trigonal Cd5HgS2Se4 (P3m1), +2.4% biaxial strain in the (0001) plane, other dimensions held by Stillinger-Weber (force field) -> strain-induced change in total energy 12.86 meV per atom, average in-plane stress (tensile positive) 3.066 GPa
trigonal Sn7Si5 (P3m1), +2.4% uniaxial strain along [11-20] by GGA-PBEsol -> strain-induced change in total energy 2.739 meV per atom, longitudinal stress in uniaxial tension (+) or compression (−) 1.288 GPa
trigonal Ga4SeS3 (P3m1), at 2 GPa by PBE+D3(BJ) -> volume strain εV -4.966 %
triclinic ScNb2VB4 (P1), P1 order with 50% unlike pairs by revPBE -> density of electronic states g(E) within roughly 0.4 eV on either side of the Fermi level 0.428 states/eV per atom